Calculated properties

crystal, space group, theory, E_form [eV/atom]
trigonal Al3Ru2Rh, "P-3m1, #164", LAK, -0.92
NbTa3, P2/m, PET-OMAD-S (machine-learned potential), 0.00